Calculated properties

Task: estimate the r2SCAN+rVV10 result for monoclinic Li<sub>3</sub>Cr<sub>2</sub>TcO<sub>6</sub> [C2/m].
Answer: calculated band gap 0.78 eV

Task: estimate the PBEsol result for hexagonal LaRu<sub>2</sub> [P6<sub>3</sub>/mmc].
Answer: calculated band gap 0.00 eV
Experimentally, LaRu2 (Laves, Fd-3m) has a band gap of 0 eV (a metal, no gap).